DFT results

## InGaZnO4 in a low-density amorphous state at 5.53 g/cm³, O atom (bonded to 3 In and 1 Zn; 3.69 Å from the defect) at interstitial H (charge -1; as H on metal; nearest metals Zn at 1.6 Å, In at 2.0 Å, Zn at 3.2 Å, Zn at 3.3 Å and In at 3.7 Å)
r2SCAN results
remark: such values missed their lab check; a learned potential made the glass; usually not the lowest form at this charge
¹⁷O C_Q: -3.21 MHz
EFG tensor asymmetry: 0.83

## single Co atom adsorbed on monolayer 1T-PtSe2, unreacted adsorbed state
r2SCAN+rVV10 results
remark: this method missed its lab check; rests on an intact structure that is metastable against reacting with the surface
E_bind vs. free atom (> 0 if bound): 2.35 eV

## bare Ru(0001), F atom (bonded to N; one of 3 alike) of intact adsorbed NF3, coverage 0.99 per nm²
RPBE ΔSCF on r2SCAN+rVV10 geometries results
remark: not checked against measurements; at best metastable, as a reacted form is lower
ΔBE(F 1s) vs. F bonded to N in NF3(g) (adsorbate-free surface work function Φ added): -4.32 eV

## α-cristobalite SiO2(101) with 4.9 single Si-OH groups per nm², reaction O-SiMe2(NMe2)* + H → O-SiMe(NMe2)* + CH4 (ligand's removal by a hydrogen atom; following O-H* + SiMe2(NMe2)2 → O-SiMe2(NMe2)* + HNMe2; the grafted Si is bonded to one O of the surface), periodic surface cell, 1.63 nm²
transition-state theory on ωB97M-V//r2SCAN+rVV10 with a CCSD(T) cluster correction results
remark: not checked against measurements
log10 of the reaction rate per free site in s⁻¹ from the gas at 1 Torr and 100 °C: -14.4
log10 of the reaction rate per free site in s⁻¹ from the gas at 1 Torr and 200 °C: -10.3
log10 of the reaction rate per free site in s⁻¹ from the gas at 1 Torr and 300 °C: -7.5
log10 of the reaction rate per free site in s⁻¹ from the gas at 1 Torr and 400 °C: -5.6

## gas-phase dissociation BCl3(NHMe2) → BCl3 + HNMe2
r2SCAN-D4//ωB97X-D3(BJ) results
remark: not checked against measurements
energy required to break the bond at T = 0 K: 1.30 eV

## hydroxylated β-Ga2O3(010) surface (5.8 terminal OH nm⁻², 5.8 bridging OH nm⁻²), reaction O-H* + Sn(tBu)(NMe2)3 → O-Sn(tBu)(NMe2)2* + HNMe2 (first ligand exchange), periodic surface cell, 1.37 nm²
RPBE//r2SCAN+rVV10 results
remark: not checked against measurements
adsorption energy of the reactant before it reacts (negative values mean binding): 0.39 eV
overall reaction energy at the best site found, separated reactants to separated products: 0.34 eV

## gas-phase dissociative electron attachment e⁻ + Ti(NH2)3(NMe2) → Ti(NH2)3⁻ + NMe2
B2GP-PLYP-D3(BJ)//ωB97X-D3(BJ) results
remark: not checked against measurements; a ground state's spin is unsure
minimum energy thermochemically required for the reaction at 0 K: 3.60 eV

## tetragonal P42/nmc phase of Hf0.5Zr0.5O2 with Sc on 6.25% of the cation sublattice, 1.56% of O sites vacant for charge compensation and a further 1.56% vacant without compensation, zero pressure, one Hf15Zr15Sc2O62 SQS
r2SCAN+rVV10 results
effective coordination number of Sc: 6.3
average bond length of Sc: 2.153 Å
effective coordination number of Hf: 6.6
average bond length of Hf: 2.130 Å
effective coordination number of Zr: 6.6
average bond length of Zr: 2.157 Å

## reaction CHC* → CH* + C* on Al/Sc-terminated Al3Sc(111) precovered with 13.8 N per nm², cell cross-section 1.16 nm^2
rev-vdW-DF2 results
remark: this method missed its lab check on clean surfaces' barriers; the layer has a lower arrangement that the search missed; the barrier may be too high, as the path starts above the reactants' lowest state; the surface itself rearranges; counts from the reactant's rearranged layer; the top may be too high, as its layer is in a higher form than the reactant's; the layer is metastable
change in apparent activation energy relative to the clean surface, both measured from the gas phase: 1.79 eV

## ferroelectric orthorhombic hafnium(IV) oxide, scandium-on-hafnium substitution (ScHf)
DD-RSH-CAM results
Sc–O nearest-neighbour bond length for charge +1: 2.00 Å
Sc off-site displacement, q = +1: 0.29 Å
Sc–O nearest-neighbour bond length for charge -1: 2.05 Å
Sc off-site displacement, q = -1: 0.03 Å

## the Σ27 (115)[1-10] symmetric tilt grain boundary in fcc Al
r2SCAN + Landauer transport results
remark: this method missed its lab check
specific resistance (resistance × area): 0.288 fΩ m²
average electron reflection coefficient: 29.5 %
area-normalized Landauer conductance: 1.025 ×10¹⁵ S/m²

## bare monoclinic WO3(001), ordered monolayer of the carboxylic acid C12H24O3 (R-COOH → RCOO* + H*, R = 11-hydroxyundecyl, H* on a surface anion), 3.69 molecules per nm², 2 per cell
rev-vdW-DF2 results
remark: not checked against measurements; protons moved, so the layer isn't quite the equation's product
energy of reaction per attached molecule starting from the unfunctionalised substrate and the gas (negative if downhill): -2.22 eV
area-normalised energy of reaction between the uncoated substrate and the vapour (negative when exothermic): -8.2 eV/nm²

## gaseous CrO(OH)Cl3
ωB97X-D3(BJ) results
permanent dipole moment: 1.88 D

## GaN:Ca,Hf (4.17 and 4.17 cat%, respectively), layered hexagonal structure with the layers fixed flat, zero pressure, one Ga44Ca2Hf2N48 SQS
PBEsol results
remark: not checked against measurements
relative energy with respect to the wurtzite phase: 389.7 meV per formula unit

## zinc-blende InP in F-43m, vacancy of P, net spin 0 μB at charge +3 and 1 μB at charge +2
HSE06 results
remark: one charge is never the lowest (negative U); such barriers missed their lab check, and real ones can be far lower
Marcus barrier for conduction-band electron capture by the +3 charge state: 0.08 eV
Eb,p (classical, CC diagram, q = +2 before capture): 0.00 eV
Marcus barrier for hole capture in charge state +2: 0.00 eV

## orthorhombic titanium disilicide in No. 70, argon-on-silicon substitution (ArSi), a < b < c axis setting
PBEsol + defect scattering theory results
remark: not checked against measurements
orientationally averaged specific residual resistivity (dilute limit): 16.6 μΩ cm per at.%

## Ca-substituted Pbca HfO2 (antipolar orthorhombic), Ca/(all cations) = 3.12%, compensating O vacancy site fraction = 1.56%, Hf31CaO63 SQS supercell, one configuration, matched to the polar phase's (001) plane at 0% biaxial strain, own lowest-energy orientation
HSE06 on r2SCAN+rVV10 geometries results
remark: not checked against measurements
calculated band-gap energy (counting any defect levels): 5.5 eV

## tetragonal tungsten silicide in No. 139, cobalt-on-silicon substitution (CoSi)
RPBE on r2SCAN geometries results
remark: not checked against measurements; may not be converged with the cell's size; the lone guest isn't fully relaxed
E_sol(Co), μ_Co = E_bulk(Co), μ_Si = E_bulk(Si): 1.71 eV

## Cl on O's site in amorphous In-Ga oxide (In:Ga = 1:2), at an O site originally bonded to Ga at 1.87 Å, Ga at 1.88 Å, Ga at 2.04 Å, Fermi level at the conduction band minimum, against ½Cl2 and ½O2
DD-PBE0 results
remark: a learned potential made the glass; not checked against measurements; one site in one model
defect formation energy, q = +1: 2.89 eV
defect formation energy, q = -1: 3.57 eV

## 4H-carborundum in No. 186, tungsten-on-silicon substitution (WSi), 4H polytype, charge -1, spin 3/2, on the hexagonal site of Si, about C3v symmetry, nucleus: C with 4 Si at 1.88 to 1.90 Å, 3.6 Å from the atom with the most spin, mean of 3 alike
PBEsol on HSE06 geometries results
remark: a mean over unlike nuclei or directions
¹³C isotropic hyperfine parameter a_iso: 6.71 MHz
b(¹³C) (where A∥ = a + 2b): 0.28 MHz
spin density integrated over the atom's Voronoi cell: 0.008 electrons

## BN adsorbed on Si-terminated tetragonal MoSi2(112)
optB88-vdW//rev-vdW-DF2 results
remark: the same calculation in rev-vdW-DF2 missed its lab check
energy of formation from BH3(g), NH3(g) and H2(g): -0.54 eV

## the reaction HCHO* → CH2* + O* on Al-terminated Al3Ti(110)
r2SCAN+rVV10//rev-vdW-DF2 results
remark: not checked against measurements
ΔE of reaction with adsorbates at infinite separation: -1.91 eV

## gallium monoarsenide, antimony-on-gallium substitution (SbGa)
DD-RSH-CAM results
zero-phonon line for hole capture in charge state +1: 0.81 eV
structural relaxation energy after a defect of charge +1 captures a hole: 0.27 eV
average phonon energy for hole capture in charge state +1: 24 meV
lower-bound Huang-Rhys factor for capture of a hole by the defect with charge +1: 11.2
classical barrier for nonradiative hole capture in charge state +1: 0.28 eV
photoluminescence peak energy for radiative recombination of a valence-band hole with the defect in charge state +1: 0.55 eV

## organosilicate glass (SiCOH) with two methyl groups to three Si (modelled as Si27C18O45H54), reaction Si-CH3 + H2S → Si-SH + CH4 of one molecule with one Si-CH3 bond, at one 1.84 Å bond picked as typical, with the attacked Si bonded to 3 O and 1 C, and the leaving C to 3 H and 1 Si at angles of 111°, 111° and 111° to the bond
r2SCAN+rVV10 results
remark: this method missed its lab check on reaction energies; the glass is a bond-switching model
change in Gibbs free energy for reaction plus byproduct release to the gas at 1 bar per gaseous species and 25 °C: -0.55 eV
change in Gibbs free energy for reaction plus byproduct release to the gas at 1 bar per gaseous species and 400 °C: -0.50 eV
change in Gibbs free energy for reaction plus byproduct release to the gas at 1 bar per gaseous species and 900 °C: -0.43 eV

## B19 RhMo
HSE06 results
remark: not checked against measurements; the lattice has imaginary phonons at 295 K in one or more functionals
G/A (ballistic) across (001): 0.957 ×10¹⁵ S/m²
G/A (ballistic) across (100): 1.06 ×10¹⁵ S/m²
G/A (ballistic) across (010): 1.28 ×10¹⁵ S/m²
G/A (ballistic) across (110): 1.29 ×10¹⁵ S/m²
G/A (ballistic) across (101): 1.08 ×10¹⁵ S/m²
G/A (ballistic) across (011): 1.25 ×10¹⁵ S/m²

## junction of 7 hcp Ti(0001) monolayers sandwiched between bcc Mo(110) electrodes, stack given from the bottom up, 15/14/15 in-plane cell matching, maximum strain 0.9%, parallel close-packed rows
PBEsol + Landauer transport results
remark: the same calculation in r2SCAN missed its lab check on sharp joins of pure metals; an idealized interface
specific resistance (resistance × area): 3.51 fΩ m²
average electron reflection coefficient: 80.8 %
area-normalized Landauer conductance: 0.2300 ×10¹⁵ S/m²

## an isolated pair of neutral W and Pt atoms, lowest electronic state found, head-on collision, by centre-of-mass energy
scalar-relativistic LDA results
remark: not checked against measurements
minimum interatomic separation R_min in a collision at 300 eV: 0.995 Å
minimum interatomic separation R_min in a collision at 1000 eV: 0.768 Å
minimum interatomic separation R_min in a collision at 3000 eV: 0.583 Å

## lone Bi atom on a substrate-free pristine 1T-ZrS2 single layer
rev-vdW-DF2 on r2SCAN+rVV10 geometries results
remark: not checked against measurements; may not be converged
through-sheet diffusion barrier from where the atom lands: 3.27 eV

## an isolated pair of neutral Li and Bi atoms, lowest electronic state found, relative to the separate atoms
scalar-relativistic r2SCAN results
remark: not checked against measurements; lacks spin-orbit coupling, which matters here
energy relative to the separated atoms at R = 1.3 Å: 13.78 eV
energy relative to the separated atoms at R = 1.4 Å: 9.727 eV
energy relative to the separated atoms at R = 1.5 Å: 6.972 eV
energy relative to the separated atoms at R = 1.6 Å: 4.759 eV
energy relative to the separated atoms at R = 1.8 Å: 1.853 eV
energy relative to the separated atoms at R = 2 Å: 0.274 eV

## gas-phase dissociation InHEt2 → InEt2 + H
PBE0-D3(BJ)//ωB97X-D3(BJ) results
remark: not checked against measurements
energy required to break the bond at T = 0 K: 2.84 eV

## tetragonal SnO2 (P42/mnm) with 2.08% of the O atoms replaced by S (1.1×10²¹ cm⁻³), periodic array of neutral dopants, at the undoped r2SCAN lattice, site symmetry m, no spin-orbit coupling
LAK on r2SCAN geometries results
remark: not checked against measurements; another form is close in energy, and other methods may prefer it
impurity scattering potential for electrons (rms matrix element times cell volume) at q = 0.65 Å⁻¹ and 1.50 eV from the conduction band edge: 16 eV Å³

## a-Si3N4 with an areal density of 4.3 per nm² for NH2 and 4.3 per nm² for NH, reaction [C6H5S]* + MoO2Cl2 → Cl* + [C6H5S]MoO2Cl at a full inhibitor layer of benzenethiol (bound by PhSH + NH2* → C6H5S* + NH3; 3.4 per nm²), simulation cell cross-section 1.16 nm²
r2SCAN+rVV10 results
remark: one patch of a glass that a learned potential made; the slab has a lower form
Bader atomic charge of the Si atom taking part in the reaction, at the transition state: 3.00 e
Bader atomic charge of the S atom taking part in the reaction, at the transition state: -0.48 e
Bader atomic charge of the Mo atom taking part in the reaction, at the transition state: 2.40 e
Bader atomic charge of the Cl atom taking part in the reaction, at the transition state: -0.61 e